Computed values

BeZnI4 (space group I222, orthorhombic), Cu replacing Zn, 1/8 substitution
functional: r2SCAN+D3(BJ)
calculated widest gap near the Fermi level: 2.931 eV
calculated gap between filled and empty levels: 0.351 eV

Ag2CdSnSSe3 (space group Cm, monoclinic), Cr replacing Sn, 1/4 substitution
functional: HSEsol
calculated widest gap near the Fermi level: 0.746 eV
calculated gap between filled and empty levels: 0.746 eV
net spin moment of the cell: 2 μB
largest spin moment on one atom: 2.502 μB

LaInZnTe3 (space group Cmcm, orthorhombic), Al replacing Zn, 1/6 substitution
functional: GGA-PBEsol
calculated widest gap near the Fermi level: 0.878 eV
calculated gap between filled and empty levels: 0.000 eV

La2ScTaO7 (space group Imma, orthorhombic), Sn replacing Sc, 1/4 substitution
functional: HSE06 hybrid DFT
calculated widest gap near the Fermi level: 4.742 eV
calculated gap between filled and empty levels: 0.000 eV
net spin moment of the cell: 1 μB
largest spin moment on one atom: 0.130 μB

CsCuCdSe2 (space group Cmme, orthorhombic), Bi replacing Se, 1/12 substitution
functional: r2SCAN meta-GGA
calculated widest gap near the Fermi level: 1.438 eV
calculated gap between filled and empty levels: 0.000 eV

Y2O2BrI (space group P4mm)
functional: revM11
calculated widest gap near the Fermi level: 9.071 eV
calculated gap between filled and empty levels: 9.071 eV

Hf3ZrS6Se2 (space group P3m1, trigonal)
functional: HSE06+D3(BJ)
calculated widest gap near the Fermi level: 1.241 eV
calculated gap between filled and empty levels: 1.241 eV

Mg2Zn3S4Se (space group Cm, monoclinic)
functional: HSE06 hybrid DFT
calculated widest gap near the Fermi level: 3.211 eV
calculated gap between filled and empty levels: 3.211 eV

Ba2LaRuO6 (space group R-3, rhombohedral), Cl replacing O, 1/18 substitution
functional: optB88-vdW
remark: not the ground state
calculated widest gap near the Fermi level: 0.936 eV
calculated gap between filled and empty levels: 0.000 eV

Mg2Pb2Se3Te (space group P1, triclinic), neutral Mg-on-Pb antisite (next to 5 Se and 1 Te), 32-atom host supercell
functional: HSE06 hybrid DFT
calculated widest gap near the Fermi level: 1.813 eV
calculated gap between filled and empty levels: 1.813 eV

Ba2SiSe4 (space group P21/m, monoclinic), Ge replacing Si, 1/4 substitution
functional: r2SCAN meta-GGA
calculated widest gap near the Fermi level: 2.386 eV
calculated gap between filled and empty levels: 2.386 eV

Sr2Zn2Sb2O (space group P63/mmc, hexagonal), neutral O vacancy, 42-atom host supercell
functional: GGA-PBEsol
calculated widest gap near the Fermi level: 0.561 eV
calculated gap between filled and empty levels: 0.561 eV